First-principles data

At the r2SCAN level, an O atom (bonded to 2 In and 1 Ga; to 2 In, 1 Ga and 1 Zn without the defect; 2.14 Å from the defect) at an O vacancy holding two H (charge +2; as one H on metal and a hydroxyl; the missing O was bonded to 3 Zn; nearest metals Zn at 1.8 Å, Zn at 2.2 Å, Zn at 2.5 Å, Zn at 3.2 Å and In at 3.7 Å) in amorphous InGaZnO4 (cooled at 270 K/ps) (remark: such values missed their lab check; a learned potential made the glass) shows a quadrupole coupling C_Q of ¹⁷O of 3.48 MHz and a field-gradient asymmetry η of 0.55.